Task: estimate the r²SCAN+rVV10 result for 2L α-In<sub>2</sub>Se<sub>3</sub> (tetrahedral sides inward, AcBbA/BcCaB → AcBbA/CaAbC sliding) (+1% in-plane biaxial strain, sites labeled bottom to top, uppercase for anions and lowercase for cations) (remark: not checked against measurements; a layer's own planes slip at some shifts, so it may keep its form only by symmetry).
Answer: in-plane lattice parameter a constrained to the monolayer value with the stated strain applied 4.068 angstrom, change in the electrostatic potential step (top vacuum minus bottom vacuum) -7.7 mV, switchable P_2D (half the absolute change in vertical dipole per area) 0.034 pC/m, interlayer binding energy E<sub>b</sub> 15.03 meV Å⁻² and ideal interlayer shear strength 322 MPa